DFT results

| Compound | Space group | Case | Method | Cell volume per atom [Å3/atom] |
|---|---|---|---|---|
| VCdCaO3Te | #4 | - | r2SCAN meta-GGA | 20.2 |
| Mn2NiLaN3 | #63 | - | r2SCAN meta-GGA | 11.8 |
| Sn5Zn3Ir2 | #15 | nonmagnetic calculation | r2SCAN meta-GGA | 21.0 |
| InSe | I4/m | - | r2SCAN+rVV10 | 31.3 |
| ScIn4N5 | Cmc21 | - | r2SCAN meta-GGA | 15.3 |
| CrTb6SbTe | #174 | - | r2SCAN meta-GGA | 28.3 |
| BaLa5Ir3 | C2/m | - | r2SCAN meta-GGA | 35.3 |
| TaAgBa2O5 | #146 | - | r2SCAN meta-GGA | 17.4 |
| Al4Ge3 | #115 | nonmagnetic calculation | r2SCAN meta-GGA | 19.9 |
| CdZnGe2P4 | I-4 | - | HSE06 hybrid DFT | 21.3 |
| CdAlGeAs3 | P4/nmm | - | r2SCAN+rVV10 | 20.2 |
| Ni2O3 | C2/m | - | r2SCAN+U | 10.1 |
| ZrMgBaTe4 | #82 | - | r2SCAN+rVV10 | 38.1 |
| NiLa2O5 | #12 | - | r2SCAN+U | 14.3 |
| GaCo4Mn2 | #99 | - | r2SCAN meta-GGA | 11.6 |
| LaYNi2Te5 | C2 | - | r2SCAN+rVV10 | 25.9 |